With r2SCAN meta-GGA, we obtain for an excess oxygen atom in a-Zr₄₁Si₁₁N₄₈ (in one cell, at the most stable site, with nearby atoms Si 1.71, Zr 2.24, Zr 2.27, Zr 2.29 Å away, without zero-point energy) (remark: not checked against measurements; the glass itself settled at a site, which makes this unsure; a most stable site has a host atom moved to another place, and a lower one may have been missed; a learned potential made the glass) a solution energy at the most stable site (per atom, from triplet O2 gas) of -5.32 eV. Calculations on an extra H atom in amorphous Cu60Zr40 (in one cell, at the most stable site, with nearby atoms Zr 2.05, Zr 2.06, Zr 2.13, Zr 2.15 Å away, without zero-point energy) with r2SCAN meta-GGA (remark: this method missed its lab check on diffusion barriers; a learned potential made the glass) yield a solution energy at the most stable site (per atom, from H2 gas) of -0.92 eV. Calculations on an excess carbon atom in a-W₂C (single cell, lowest-energy configuration, local environment W (2.07, 2.14, 2.14, 2.15, 2.20, 2.21 Å), no ZPE) with RPBE on rescaled r2SCAN geometries (remark: not checked against measurements; a learned potential made the glass) yield a solution energy at the most stable site (per atom, from diamond) of 0.17 eV. Calculations on an excess carbon atom in a-Ti₃₅Si₂₂N₄₃ (in one cell, at the most stable site, with nearby atoms Si 1.88, Ti 2.04, Ti 2.05, Ti 2.22, Ti 2.22 Å away, without zero-point energy) with r2SCAN meta-GGA (remark: not checked against measurements; a site's energy may be too low, if the glass itself settled; a cell of the glass isn't fully settled; a most stable site has a host atom moved to another place, and a lower one may have been missed; a learned potential made the glass) yield a solution energy at the most stable site (per atom, from diamond) of -0.02 eV. Calculations on an excess carbon atom in a-Al₆₀Ti₄₀ (in one cell, at the most stable site, with nearby atoms Ti 2.00, Ti 2.03, Al 2.14, Ti 2.15, Ti 2.18, Ti 2.25 Å away, without zero-point energy) with PBEsol on rescaled r2SCAN geometries (remark: not checked against measurements; a learned potential made the glass) yield a solution energy at the most stable site (per atom, from diamond) of -1.01 eV. With PBEsol on rescaled r2SCAN geometries, we obtain for an excess bromine atom in a-TaN (not ZPE-corrected, mean across cells) (remark: not checked against measurements; a site's energy may be too low, if the glass itself settled; a most stable site has a host atom moved to another place, and a lower one may have been missed; a cell of the glass isn't fully settled; a learned potential made the glass) a solution energy at the most stable site (per atom, from Br2 gas) of -0.08 eV. Calculations on an extra O atom in amorphous Hf41Si11N48 (in one cell, at the most stable site, with nearby atoms Hf 2.04, Hf 2.04, Hf 2.22 Å away, without zero-point energy) with RPBE on rescaled r2SCAN geometries (remark: not checked against measurements; a learned potential made the glass) yield a solution energy at the most stable site (per atom, from triplet O2 gas) of -5.11 eV.